TiCr2 (Fd-3m), Na substituting for Cr, 1 in 16
functional: HSE06
density of states within about 0.4 eV of the Fermi level: 0.607 states/eV per atom

Ca2RhAl3 (#166), neutral point defect v(Al), calculated in a cell of 24 atoms
functional: r2SCAN+SOC
density of states within about 0.4 eV of the Fermi level: 0.500 states/eV per atom

Pd5Al3 (#55), point defect Sn(Pd) (next to 6 Al and 7 Pd), 1 out of 20
functional: rev-vdW-DF2
density of states within about 0.4 eV of the Fermi level: 0.344 states/eV per atom

Sr3Sn5 (#63)
functional: r²SCAN
density of states within about 0.4 eV of the Fermi level: 0.381 states/eV per atom
shear modulus (Hill average): 21.31 GPa
Young's modulus (Hill average): 53.30 GPa
Poisson's ratio (Hill average): 0.251
longitudinal speed of sound in a polycrystal: 3.383 km/s
transverse speed of sound in a polycrystal: 1.951 km/s

BaBi3 (Pm-3m), Si substituting for Bi, 1 in 24
functional: rev-vdW-DF2
remark: doubtful
density of states within about 0.4 eV of the Fermi level: 0.559 states/eV per atom

Sr2PdZn5 (P21/m), Cu substituting for Zn (3-fold site), 1 in 20
functional: HSE03
density of states within about 0.4 eV of the Fermi level: 0.415 states/eV per atom

B2 VRu (#221), point defect Sb(Ru), 1 out of 16
functional: r²SCAN
density of states within about 0.4 eV of the Fermi level: 1.314 states/eV per atom

CoCrP2 (#11), point defect Fe(Co), with 12.5% iron
functional: MS-PBEl
density of states within about 0.4 eV of the Fermi level: 0.643 states/eV per atom

Sn3Te (#123), point defect Pb(Sn) (next to 4 Sn and 2 Te), 1 out of 24
functional: r2SCAN+SOC
density of states within about 0.4 eV of the Fermi level: 0.419 states/eV per atom

MnAl5 (P6322)
functional: HSE06
density of states within about 0.4 eV of the Fermi level: 0.228 states/eV per atom

Hf2Rh (Fd-3m), Ta substituting for Hf (6-fold site), 1 in 16
functional: r²SCAN
density of states within about 0.4 eV of the Fermi level: 0.837 states/eV per atom

C11b Ti2Pd, point defect Mg(Pd), 1 out of 9
functional: N12
density of states within about 0.4 eV of the Fermi level: 0.893 states/eV per atom